RbPbRhF6 (F-43m) (at 6 GPa) was studied in HSEsol, where its calculated smallest direct gap equals 4.212 eV.

Within LDA (VWN), HfZrSnS₃Se₃ (Cm) is found to have a calculated smallest direct gap of 0.760 eV.

Nb₃VSe₁₀ (Pm) ((001) biaxial strain, ε = +2%) was studied in BEEF-vdW (remark: doubtful: the gap is so narrow that the bands may be crossed or inverted), where its calculated smallest direct gap equals 0.115 eV.

C₁₄H₂₄Sn₂ (C2/m) (in the C₁₄H₂₄Ge₂ lattice) was studied in HISS, where its calculated smallest direct gap equals 6.065 eV and its hole mass (harmonic mean over directions) equals 2.303 m_e.